OsGaAl [P4/nmm] was studied in DFT-HSE06, where its calculated least direct gap equals 1.11 eV. Within DFT-HSE06, K2ZnO2 [Ibam] is found to have a calculated band gap of 3.81 eV. ThOSe [P4/nmm] was studied in r2SCAN, of the electrons alone, where its birefringence equals 0.131 and its refractive index equals 2.746. ZrGeSb [P4/nmm] was studied in DFT-r2SCAN, where its resistivity at 300 K of a square wire 8 nm wide in r2SCAN equals 37.3 μΩ cm.